Calculated properties

Task: estimate the DFT (r2SCAN) result for the (100) surface of Sc<sub>6</sub>Ir<sub>7</sub>Al<sub>16</sub> (space group Fm-3m, no. 225) (outermost layer 4 Al, subsurface Sc<sub>4</sub>Ir<sub>3</sub>).
Answer: work function Φ 3.85 eV

Q: What does DFT (r2SCAN) give for the (11-20) surface of CaRh3B2 (space group P6/mmm) (ending in CaRhB2 over 2 Rh)?
A: The work function Φ is 3.29 eV.